Crystal	Method	Remark	Surface migration energy by the hopping mechanism, easiest direction [eV]	Activation energy for adatom exchange with a surface atom [eV]
single Cu adatom on Cu(111) with 25% of the surface-layer atoms replaced by Mg	RPBE	not checked against measurements; the added element's arrangement is assumed	0.503	0.644